DFT results

Task: estimate the r2SCAN+rVV10//rev-vdW-DF2 result for HCl* → Cl* + H* on CO-precovered Ir(111) (5.8 CO/nm²) (lateral cell area: 1.03 nm²) (remark: the same calculation in rev-vdW-DF2 missed its lab check on clean surfaces' barriers).
Answer: forward barrier Ea,fwd, referenced to the adsorbed reactant 0.03 eV and reverse Ea relative to isolated adsorbed products 1.15 eV

Q: What does r2SCAN+rVV10//rev-vdW-DF2 give for surface decomposition of HN(CH3)2* to N(CH3)2* + H* on the Al termination of Al3Ti(110) (remark: the same calculation in rev-vdW-DF2 missed its lab check)?
A: The forward barrier Ea,fwd, referenced to the adsorbed reactant is 1.28 eV and the saddle-point energy with respect to the gaseous reactant is 0.04 eV.